First-principles data

r²SCAN+rVV10 gives SrInSnBi (Pmmm) a tin 5p band centre (filled states only, Fermi level at zero) of -2.37 eV, a 6s orbital population per Bi atom (occupied states) of 1.8, a bismuth 6s band centre (filled states only, Fermi level at zero) of -10.88 eV, a 6p orbital population per Bi atom (occupied states) of 3.5 and a bismuth 6p band centre (filled states only, Fermi level at zero) of -2.49 eV.
DFT (r2SCAN) gives La3Ni7Pd2 (No. 166) a distance between nearest nickel atoms of 2.53 Å, a first-neighbor distance r(Ni–Pd) of 2.61 Å, a first-neighbor distance r(La–Ni) of 2.88 Å and a first-neighbor distance r(La–Pd) of 2.94 Å.
DFT (r2SCAN) predicts that V5Al3 (No. 139) (remark: With all its spins parallel, the crystal lies 13 meV per spin above this order in r2SCAN, which is far less than in the model. So its spins don't follow the model, and none of these values can be relied on) has a T_N of 217 K, a mean-field transition temperature T_MF of 445 K, a Curie–Weiss θ of -257 K, a bandwidth of the spin-wave dispersion of 696 meV, a spin-wave velocity along the fastest direction of 130 km s⁻¹ and a minimum spin-wave velocity of 81 km s⁻¹.
DFT (r2SCAN) predicts that RhPdGe (F-43m) has an imaginary dielectric function ε_2 (interband only) at 3 eV of 11 and an imaginary dielectric function ε_2 (interband only) at 5 eV of 7.8.
r²SCAN+rVV10 gives La5AsSe4 (I4/mmm) a first-neighbor distance r(La–As) of 3.02 Å and a first-neighbor distance r(La–Se) of 3.03 Å.
DFT (r2SCAN) predicts that V6Mo3Cr (No. 11) has a magnetic moment at the Cr site of -1.62 μB.
DFT (r2SCAN) predicts that Y2ZnGa (No. 225) has a single-crystal elastic constant C11 of 108 GPa, a single-crystal elastic constant C12 of 50.4 GPa and a single-crystal elastic constant C44 of 59.7 GPa.
DFT (r2SCAN) predicts that Ba2AgZn3Ge4 (No. 115) has an avg. Bader vol. (Ba) of 25.6 Å3, an avg. Bader vol. (Ag) of 21.3 Å3, an avg. Bader vol. (Zn) of 17.1 Å3 and an avg. Bader vol. (Ge) of 24.0 Å3.
r²SCAN shifted to the HSE06 gap predicts that CuAuSe3S (No. 11) has a long-wavelength refractive index of 3.79, an electronic part of the relative permittivity (ε_el) of 14.4, a refractive index at a wavelength of 589 nm of 3.96, a birefringence in the long-wavelength limit of 0.757, an optical anisotropy Δn (589 nm) of 1.000 and a threshold energy for direct absorption of 1 per micrometer of 1.27 eV.
DFT (r2SCAN) gives Y3Zr3Rh9Si2 (No. 189) an electric field gradient V_zz at Si of -1.34 ×10²¹ V/m² and a η_Q(Si) of 0.00.
DFT (r2SCAN) predicts that PdPtTeO6 (No. 163) has a single-crystal elastic constant C11 of 313 GPa, a single-crystal elastic constant C12 of 146 GPa, a single-crystal elastic constant C13 of 93.4 GPa, a single-crystal elastic constant C33 of 150 GPa, a single-crystal elastic constant C44 of 61.2 GPa and a single-crystal elastic constant C15 of -1.4 GPa.
r²SCAN+U gives Mn3O5F (P-1) a product of resistivity and electron mean free path along the least favourable axis of 88.1 ×10⁻¹⁶ Ω m² and a degree of transport spin polarisation of 100 %.